Calculated properties

- In diffusion along the fcc Cu Σ3[1-10](111) STGB: RPBE (remark: the same calculation in r2SCAN missed its lab check) sum of migration energy along [1-10] and any defect formation energy 1.43 eV, sum of migration energy along [11-2] and any defect formation energy 1.43 eV, minimum activation energy over directions, referenced to bulk diffusion -0.03 eV, difference between grain-boundary and bulk activation energies plus segregation energy (lowest-barrier direction) -0.02 eV
- Ru diffusion along the Σ3(111)[1-10] symmetric tilt GB in bcc Mo: RPBE (remark: the same calculation in r2SCAN missed its lab check) sum of migration energy along [1-10] and any defect formation energy 2.02 eV, sum of migration energy along [11-2] and any defect formation energy 2.02 eV, minimum activation energy over directions, referenced to bulk diffusion -1.48 eV, difference between grain-boundary and bulk activation energies plus segregation energy (lowest-barrier direction) -2.55 eV
- Ti diffusion along the [1-100] symmetric tilt boundary with a (11-23) boundary plane in hcp Ru: r2SCAN (remark: this method missed its lab check) sum of migration energy along [1-100] and any defect formation energy 2.66 eV
- Cl diffusion along the fcc Ir Σ3[1-10](111) STGB: r2SCAN (remark: this method missed its lab check) sum of migration energy along [1-10] and any defect formation energy 3.12 eV, sum of migration energy along [11-2] and any defect formation energy 3.12 eV, minimum activation energy over directions, referenced to bulk diffusion -0.07 eV, difference between grain-boundary and bulk activation energies plus segregation energy (lowest-barrier direction) -0.70 eV
- H diffusion along the coincidence interface of Ru(0001) with N-terminated TiN(111), matched at 16:13 surface cells, rotated by 13.9°, TiN strained by 0.3% and 0.3%: PBEsol (remark: the same calculation in r2SCAN missed its lab check; an idealized interface) sum of migration energy along [2-1-10] and any defect formation energy 0.70 eV, sum of migration energy along [01-10] and any defect formation energy 0.70 eV, minimum activation energy over directions, referenced to bulk diffusion 0.11 eV, difference between grain-boundary and bulk activation energies plus segregation energy (lowest-barrier direction) 0.12 eV
- Ag diffusion in bulk fcc Rh: PBEsol (remark: the same calculation in r2SCAN missed its lab check) activation enthalpy of diffusion, including any defect formation enthalpy 3.82 eV
- F diffusion along the Σ9 (221)[1-10] STGB in bcc W: PBEsol (remark: the same calculation in r2SCAN missed its lab check; may depend on the cell's width) sum of migration energy along [1-10] and any defect formation energy 1.66 eV, sum of migration energy along [11-4] and any defect formation energy 1.93 eV
- hydrogen volume diffusion in crystalline fcc gold: RPBE (remark: the same calculation in r2SCAN missed its lab check) activation enthalpy of diffusion, including any defect formation enthalpy 0.14 eV
- Pd diffusion along the coincidence interface of Cu(111) with Ti-terminated TiN(111), matched at 4:3 surface cells, rotated by 30°, TiN strained by -2.4% and -2.4%: r2SCAN (remark: this method missed its lab check; an idealized interface) sum of migration energy along [-101] and any defect formation energy 1.59 eV, sum of migration energy along [1-21] and any defect formation energy 1.59 eV